Task: estimate the rev-vdW-DF2 result for Al(N(CH3)2) adsorbed on Al-terminated Ni2Al3(10-11).
Answer: net Bader charge on the adsorbate -0.54 e, work function change on adsorption (one adsorbate per 1.21 nm²) -0.28 eV and highest harmonic wavenumber of the adsorbate 2994 cm-1

Q: What does rev-vdW-DF2//r2SCAN+rVV10 give for the etch step (*C)3CF + F(g) → (*C)2CF2 + *C• (F• breaking the C-C back bond) on diamond(111), with one F on each top C atom (0.88 nm² cell) (remark: r2SCAN+rVV10 missed its lab check on barriers; semilocal DFT tends to lower or remove radicals' barriers)?
A: The activation barrier (from the adsorbed state) is 5.17 eV and the transition-state energy (relative to the separated reactants) is 5.02 eV.

Task: estimate the r2SCAN+rVV10 result for (0001)-oriented wurtzite Al₀.₆₇Sc₀.₃₃N between shorted (111)-oriented platinum electrodes (8 cation planes thick, ordered alloy with zigzag chains of the rarer cation, fcc Pt strained to fit the film, abrupt single-domain model, polarized from bottom to top, with one added N atom in the layer of cation plane 5 from the bottom, one per 55 Å², neutral cell, planes counted from the interface that the polarization points away from) (remark: not checked against measurements).
Answer: out-of-plane polar cation-anion offset in cation plane 7 0.49 Å and out-of-plane polar cation-anion offset in cation plane 8 0.54 Å

Q: What does r2SCAN-D4/SMD//B3LYP-D4 give for the aqueous cleavage of the Si-N bond of SiF2-NH in the ring SiF2NH(SiH2NH)3 (a cluster model of silicon nitride) by H3PO4 (3 further explicit waters, etchant at 1 mol/L, a second alternative to the lowest path found, associative path) (remark: this method missed its lab check; ωB97M-V's Si-N barriers are far below those from measured etch rates)?
A: The Gibbs energy barrier at 25 °C (largest rise from the reactants or any minimum reached first) is 49.2 kJ/mol.

Q: What does PBEsol on HSE06 geometries give for Ga_Si-B_Si in 4H-silicon carbide (P6₃mc) (4H polytype, charge -1, spin 1/2, on the hexagonal site of Si and the hexagonal site of Si, about C1 symmetry, nucleus: Si with 4 C at 1.88 to 1.90 Å, 1.89 Å from the atom with the most spin) (remark: the isotropic part lacks core polarization)?
A: The isotropic ²⁹Si hyperfine coupling a is 12.2 MHz and the axial ²⁹Si hyperfine coupling b (A∥ = a + 2b) is 0.06 MHz.

Q: What does r2SCAN on HSE06 geometries give for v_Si-P_Si in zircon-type hafnium silicate (charge 0, spin 1/2, about C1 symmetry, nucleus: Si with 4 O at 1.62 to 1.63 Å, 2.9 Å from the atom with the most spin) (remark: the isotropic part lacks core polarization)?
A: The isotropic ²⁹Si hyperfine coupling a is -0.08 MHz and the axial ²⁹Si hyperfine coupling b (A∥ = a + 2b) is -0.50 MHz.

Task: estimate the binary-encounter-Bethe (BEB) theory on G0W0 levels//ωB97X-D3(BJ) result for gaseous Fe(O2CH)2 (name: bis(formato)iron) (remark: not checked against measurements).
Answer: total electron-impact ionization cross section at 70 eV 12.8 Å², total electron-impact ionization cross section at 100 eV 13.3 Å², total electron-impact ionization cross section at 200 eV 11.8 Å², total electron-impact ionization cross section at 500 eV 7.64 Å² and total electron-impact ionization cross section at 1000 eV 4.84 Å²

Task: estimate the r2SCAN ΔSCF on HSE06 geometries result for a Si atom (bonded to 1 B at 2.07 Å and 3 Si at 2.36 to 2.40 Å; bonded to the added B; 0.8 Å into the Si from the interface) at a Si dangling bond (backed by two O and one Si) with B in place of the Si (charge 0; 1.0 Å into the amorphous SiO2 from the interface) in a stack of SiO₂/Si(110) interface (remark: atoms' shifts narrowly missed their lab check; one small model of the interface; the frozen core made Si's shifts 12% too large in test molecules).
Answer: core-level Si 2p binding-energy shift (relative to the mean line inside the Si without the defect) -0.13 eV

Task: estimate the one-shot HSE06 on r2SCAN+rVV10 orbitals and geometries result for a free-standing (101) film of 8 cation layers cut from polar orthorhombic (Pca21) HfO2 (polar axis c, with 2 × (F⁻ added on the positive face and O replaced by F on the negative face) per 36 Å² cell) (remark: not checked against measurements; the bare film is only metastable; it may have no barrier to the lower form; only metastable).
Answer: change in ionisation energy from the bare film (from the bulk band edge, mean of both faces) 0.87 eV

Task: estimate the DFT-r2SCAN result for an O atom (bonded to 1 Ga and 2 Zn; 3.22 Å from the defect) at an O vacancy (charge 0; the missing O was bonded to 1 Ga and 3 Zn; nearest metals Ga at 1.6 Å, Zn at 1.6 Å, Zn at 2.1 Å, Zn at 2.4 Å and Ga at 3.4 Å) in amorphous mixed oxide of indium, gallium and zinc in the atomic proportions 1:3:6 (remark: not checked against measurements; a learned potential made the glass; with the core hole its sign may differ).
Answer: initial-state O 1s binding-energy shift (relative to its element's mean in the defect-free film) -0.02 eV and initial-state O 1s binding-energy shift (relative to the same atom without the defect) -0.21 eV

Task: estimate the DFT-r2SCAN result for an O atom (bonded to 3 Ga at 1.88 to 2.05 Å) in amorphous mixed oxide of indium, gallium and zinc in the atomic proportions 3:2:1 (defect-free, quenched sample 3) (remark: such values missed their lab check; a learned potential made the glass).
Answer: quadrupole coupling C_Q of ¹⁷O 4.84 MHz and field-gradient asymmetry η 0.57

Q: What does r2SCAN+rVV10 give for the reaction OH(surface) + HBr(g) → Br(surface) + H2O(g) on Br-substituted hydroxylated rutile SnO₂(110) (4.7 terminal and 4.7 bridge-bonded OH per nm², 2.3 OH per nm² replaced by Br) (1.29 nm² cell) (remark: not checked against measurements; sensitive to the slab's thickness)?
A: The mean reaction energy (from zero up to this coverage) is -0.45 eV and the mean reaction energy (from 0.8 per nm² up to this coverage) is -0.42 eV.

Q: What does HISS give for N_O near the Al₂O₃/Al₀.₂₅Ga₀.₇₅N(0001) interface (4.7 Å into the amorphous Al2O3 from interface 1, the Ga face, (0001), of Al0.25Ga0.75N against Al2O3, at a site bonded to 3 Al, Fermi level at the VBM of Al0.25Ga0.75N, against N2 molecules and O2 molecules) (remark: one site in one model; includes a wider rearrangement of the stack; not checked against measurements)?
A: The formation energy (charge +3) is 2.73 eV, the formation energy (charge +2) is 2.44 eV and the formation energy (charge +1) is 4.42 eV.

Task: estimate the r2SCAN+rVV10 result for a surface Ta atom (bonded to 5 O, and to S of the adsorbate; 3.8 Å below the adsorbate-free surface's top heavy atom) beside intact adsorbed EtSH on amorphous Ta₂O₅ with 4.7 OH groups/nm² (coverage 0.79 per nm²) (remark: one small patch, and a learned potential made the glass; the surface is metastable, as it has a lower form).
Answer: shortest bond length Ta-O 1.86 Å, longest bond length Ta-O 1.99 Å and bond length Ta-S (to the adsorbate) 2.86 Å

Q: What does DFT-HSE06 give for Mo_Zr in monoclinic zirconia (charge 0, spin 1, about C1 symmetry, nucleus: Zr with 7 O at 2.05 to 2.28 Å, 3.43 Å from the atom with the most spin) (remark: hardly checked against measurements for such a metal; the isotropic part lacks core polarization)?
A: The axial ⁹¹Zr hyperfine coupling b (A∥ = a + 2b) is -0.43 MHz.

Task: estimate the r2SCAN-D4/SMD//B3LYP-D4 result for acid hydrolysis of the Zn–Se bond in the ZnSe cluster model Zn(OH)(H₂O)₂-SeH by aqueous H₃O⁺ (3 further explicit waters, etchant at 1 mol/L, hydrolysis) (remark: this method missed its lab check; the change with temperature is unreliable; the metal has fewer neighbors than in many solids, so may react far more easily than its film; the metal may hold too few waters; ωB97M-V's barriers on metals are below measured ones).
Answer: log10 of the Eyring rate per bond in s⁻¹ (80 °C, 1 mol/L of etchant) 5.8 and log10 of the Eyring rate per bond in s⁻¹ (160 °C, 1 mol/L of etchant) 7.2

Q: What does B3LYP-D4/C-PCM give for the first transition state of Mo-O bond breaking in the aqueous etching of MoO₃ by H₃PO₄ (modeled with the MoO₂(OH)-OMoO₂OH cluster) (3 further explicit waters, etchant at 1 mol/L, a path on which the metal first binds the new group; at this point: Mo-O forms and H transfer)?
A: The Mo-O distance (bond to the leaving group) is 1.987 Å, the magnitude of the imaginary frequency is 478 cm-1, the Mo-O distance (forming bond) is 2.564 Å and the angle between the forming bond and the bond to the leaving group is 78 degrees.

Task: estimate the ωB97X-D3(BJ) result for the gas-phase ligand-exchange reaction RuO(CH₃)₂F₂ + Al(CH₃)₃ → RuO(CH₃)₃F + Al(CH₃)₂F.
Answer: Ru-C distance (new bond in the first product) 2.06 Å, Ru-C Mayer bond order (new bond in the first product) 0.98, Hirshfeld charge on the Ru in the first product 0.71 e, Al-F distance (new bond in the second product) 1.67 Å, Al-F Mayer bond order (new bond in the second product) 1.06 and Hirshfeld charge on the Al in the second product 0.65 e

Q: What does harmonic transition-state theory on optB88-vdW//rev-vdW-DF2 give for the reaction SiHF2* → SiHF* + F* on Rh(100) (remark: the same calculation in rev-vdW-DF2 missed its lab check on barriers; only an estimate, as no saddle converged; a reactant or product has no intact minimum; further bonds break past the saddle)?
A: The log10 of the forward rate constant in s⁻¹ (200 °C) is 10.0, the log10 of the forward rate constant in s⁻¹ (300 °C) is 10.4 and the log10 of the forward rate constant in s⁻¹ (400 °C) is 10.6.

Q: What does rev-vdW-DF2//r2SCAN+rVV10 give for the etch step (*Si)SiF3 + HCl(g) → *SiH + SiClF3(g) (HCl breaking the last Si-Si back bond; once the site has reacted with 2 HF) on hydrogen-terminated silicon (110) with one Si-H bond per top-layer atom (1.25 nm² cell) (remark: not checked against measurements)?
A: The adsorption energy before reaction (negative if bound) is -0.17 eV.

Task: estimate the r2SCAN+rVV10 result for the band of the umbrella of CH3 bonded to Si (3 modes per cell) at the reacting site before the step O-SiMe3* + WF6 → O-WF5* + SiMe3F (earlier: SiMe3(NMe2) binds at O-H and loses NMe2 as HNMe2) on α-cristobalite SiO2(101) with 4.9 single silanols per nm² (1.6 nm² cell) (remark: such values missed their lab check in r2SCAN+rVV10).
Answer: harmonic wavenumber of the band's lowest mode 1268 cm-1 and harmonic wavenumber of the band's highest mode 1279 cm-1

Q: What does HSE06 on r2SCAN geometries give for an O atom (bonded to 2 In and 1 Ga; 3.28 Å from the defect) at an O vacancy (charge 0; the missing O was bonded to 4 In; nearest metals In at 1.6 Å, In at 2.2 Å, In at 2.2 Å, In at 2.6 Å and In at 3.6 Å) in amorphous oxide of In and Ga in the atomic ratio 2:1 (remark: such values missed their lab check; a learned potential made the glass; the sign means little, as η is near 1)?
A: The quadrupole coupling C_Q of ¹⁷O is -4.12 MHz.

Task: estimate the DFT (LDA) result for Ba,W-codoped polar orthorhombic Hf₀.₅Zr₀.₅O₂ (Pca2₁) with 3.12% Ba and 3.12% W on the cation sites (stress-free, one quasi-random Hf15Zr15BaWO64 cell, uniform polarization reversal with the polar and spacer layers swapping roles) (remark: not checked against measurements).
Answer: switching barrier 47.5 meV per formula unit, energy of the reversed state relative to the start, with the dopants left in place -1.0 meV per formula unit and spontaneous polarization (half the charge switched along c) 55.6 μC/cm²

Q: What does DFT-HSE06 give for Hᵢ-Mo_W in 2H-tungsten disulfide (2H polytype, at the measured lattice, charge 0, Cs symmetry, local vibrational mode: the 2nd highest of 4, a bend or wag of H across its bond to S)?
A: The harmonic wavenumber is 690 cm-1.